When Ni<sub>15</sub>Sn<sub>4</sub>Sb (space group P4/mmm, tetragonal) is calculated with SOGGA (remark: doubtful: the average over energy may be far from the value at the Fermi level itself, and can even change the other way), the density of states within about 0.4 eV of the Fermi energy is 0.669 states/eV per atom.
When the point defect As<sub>Se</sub> in NbW<sub>3</sub>S<sub>6</sub>Se<sub>2</sub> (space group Imm2, orthorhombic) (on 1 of 4 sublattice sites) is calculated with r²SCAN+D3(BJ), the ΔE<sub>sub</sub> is 1.71 eV.
We ran SCAN+rVV10 on the (010) MgCdHgTe<sub>3</sub> surface (space group Cm, monoclinic) (t<sub>film</sub> = 4.6 Å) and found that its computed direct band gap is 2.142 eV.
We ran TM on the (100) K<sub>2</sub>PtH<sub>4</sub> surface (space group P4<sub>2</sub>/mnm, tetragonal) (t<sub>film</sub> = 5.6 Å) (remark: doubtful: it includes the strain energy of another functional's geometry) and found that its surface formation energy is 0.26 J m⁻².
When the point defect Cd<sub>Ge</sub> in wurtzite-derived magnesium germanium nitride (on 1 of 8 sublattice sites) is calculated with DFT (PBEsol), the net spin magnetization integrated over the cell is 1.999 μB and the maximum atom-resolved spin moment is 0.300 μB.
When the point defect Se<sub>Te</sub> (site 3 of 3) in Sc<sub>5</sub>SiTe<sub>5</sub> (space group P-1, triclinic) (on 1 of 15 sublattice sites) is calculated with DFT (r2SCAN), the lattice constant a is 5.774 Å, the b-axis length is 7.088 Å, the cell parameter along the c axis is 8.154 Å, the mean distance between the dopant and its 5 nearest neighbours is 2.828 Å and the relative change in volume per atom is -1.187 %.
When the (101) FeCo<sub>2</sub>Al<sub>3</sub> surface (space group P4/mmm, tetragonal) (t<sub>film</sub> = 8.0 Å) is calculated with DFT (r2SCAN) (remark: doubtful: the cells may be in different spin or electronic states, so their differences needn't come from the stated change), the surface formation energy is 2.29 J m⁻².
We ran M06-SX on Cl substituting for O (site 1 of 2) in CsH2AsO4 (space group Fdd2) (1 in 16) and found that its computed occupied-unoccupied gap is 2.168 eV, its net spin magnetization integrated over the cell is 1 μB and its maximum atom-resolved spin moment is 0.270 μB.
We ran optB88-vdW on the point defect Br<sub>B</sub> in Co<sub>20</sub>Al<sub>3</sub>B<sub>6</sub> (space group Fm-3m, cubic) (on 1 of 6 sublattice sites) and found that its density of states within about 0.4 eV of the Fermi energy is 1.108 states/eV per atom, its degree of spin polarisation around E<sub>F</sub> is -38.98 % and its maximum atom-resolved spin moment is 1.162 μB.
We ran DFT (PBEsol) on Hf<sub>2</sub>Mo<sub>3</sub>Si<sub>4</sub> (space group P2<sub>1</sub>/c, monoclinic) and found that its atomic volume is 15.2 Å³ per atom.
When the (10-10) Pd<sub>2</sub>Ag<sub>7</sub> surface (space group P-31m, trigonal) (t<sub>film</sub> = 4.3 Å) is calculated with DFT (PBEsol) (remark: doubtful), the density of states within about 0.2 eV of the Fermi energy is 0.298 states/eV per atom.
We ran optB88-vdW on AuSnAs (space group P3m1) (remark: doubtful: it includes the strain energy of another functional's geometry) and found that its enthalpy of formation is 0.06 eV per atom.
We ran r²SCAN+D3(BJ) on Pt2Te2Se5S3 (space group P1) and found that its enthalpy of formation is -0.16 eV per atom.
When In2Al2PSb3 (space group Cm) is calculated with r²SCAN+D3(BJ)-ATM+SOC, the m<sub>e</sub>* is 0.09 m0.
When vanadium monoselenide (space group P6<sub>3</sub>/mmc, hexagonal) is calculated with DFT (r2SCAN) (remark: not the ground state), the density of states within about 0.4 eV of the Fermi energy is 0.189 states/eV per atom, the degree of spin polarisation around E<sub>F</sub> is 50.39 % and the maximum atom-resolved spin moment is 2.655 μB.
When the (11-20) RbZnP surface (space group P-6m2, hexagonal) (t<sub>film</sub> = 6.1 Å) is calculated with DFT (LDA) (remark: doubtful: it includes the strain energy of another functional's geometry), the surface formation energy is 0.57 J m⁻².
When Ge<sub>4</sub>C (space group R-3m, rhombohedral) is calculated with vdW-DF3-opt1, the density of states within about 0.4 eV of the Fermi energy is 0.141 states/eV per atom.
We ran r²SCAN+rVV10 on the point defect Si<sub>As</sub> (9-fold site) in ScRh<sub>6</sub>As<sub>4</sub> (space group P-6m2, hexagonal) (on 1 of 12 sublattice sites) and found that its density of states within about 0.4 eV of the Fermi energy is 0.500 states/eV per atom.
When the (010) surface of BaCu2Ga5 (space group Immm) (17.7 Å film) is calculated with PET-OMat-S (machine-learned potential), the surface formation energy is 0.76 J m⁻².
When Hf<sub>3</sub>Pt<sub>2</sub>S<sub>3</sub>Se<sub>7</sub> (space group P3m1, trigonal) is calculated with rev-vdW-DF2 (remark: doubtful: the average over energy may be far from the value at the Fermi level itself, and can even change the other way), the density of states within about 0.4 eV of the Fermi energy is 0.145 states/eV per atom.
We ran DFT (PBEsol) on AgBiF<sub>4</sub> (space group P4/mmm, tetragonal) and found that its shear modulus (VRH average) is 23.63 GPa, its polycrystalline Young's modulus (Hill) is 64.51 GPa, its c<sub>11</sub> is 136.7 GPa, its c<sub>12</sub> is 69.05 GPa, its c<sub>13</sub> is 53.31 GPa and its c<sub>33</sub> is 103.9 GPa.
When the (001) trinickel phosphide surface (space group Cmcm, orthorhombic) (t<sub>film</sub> = 16.4 Å) is calculated with OFR2 (remark: doubtful: it includes the strain energy of another functional's geometry), the surface formation energy is 2.13 J m⁻².
We ran DFT (LDA) on Ta2PtAl3 (space group P63/mmc) (remark: doubtful: it includes the strain energy of another functional's geometry) and found that its enthalpy of formation is -0.62 eV per atom.
When the (010) Cs<sub>2</sub>CaClI<sub>3</sub> surface (space group Immm, orthorhombic) (t<sub>film</sub> = 9.1 Å) is calculated with r²SCAN+D3(BJ), the electron affinity χ is 1.33 eV.
We ran DFT (PBEsol) on Zn<sub>2</sub>CuAl<sub>2</sub>Te<sub>6</sub> (space group P1, triclinic) and found that its atomic volume is 28.5 Å³ per atom.
We ran hybrid DFT (HSE06) on the point defect V<sub>In</sub><sup>0</sup> (site 6 of 6) in In<sub>6</sub>N<sub>3</sub>PAs<sub>2</sub> (space group Cm, monoclinic) (36 atoms per supercell, pure elements as reference) (remark: doubtful: it includes the strain energy of another functional's geometry) and found that its formation energy E<sub>f</sub> is 3.02 eV.
We ran hybrid DFT (HSE06) on the (101) rutile-type iridium oxide surface (t<sub>film</sub> = 10.3 Å) and found that its electron work function is 5.46 eV.
When a neutral Fe vacancy in Fe2Co5Si (space group Pbam) (32-atom cell, from the pure elements) is calculated with hybrid DFT (HSE06) (remark: doubtful: it includes the strain energy of another functional's geometry), the formation energy E<sub>f</sub> is 1.73 eV.
When SrAl4Ga2 (space group Pmm2) is calculated with DFT (PBEsol), the density of states within about 0.4 eV of the Fermi energy is 0.306 states/eV per atom.
When Ni substituting for Pt in Ir2Pt (space group I4/mmm) (1 in 9) is calculated with DFT (r2SCAN), the lattice constant a is 2.731 Å, the cell parameter along the c axis is 11.63 Å, the mean distance between the dopant and its 12 nearest neighbours is 2.731 Å and the relative change in volume per atom is -0.920 %.
When Mn<sub>3</sub>Ir<sub>2</sub>Pt<sub>10</sub>Ga (space group Pmm2, orthorhombic) (dopants far apart) is calculated with DFT (r2SCAN), the minimum Ir–Ir separation is 6.159 Å.
When HfSnPtS<sub>2</sub>Se<sub>4</sub> (space group Cm, monoclinic) is calculated with MACE-MPA-0+D3(BJ) (machine-learned potential), the atomic volume is 22.6 Å³ per atom.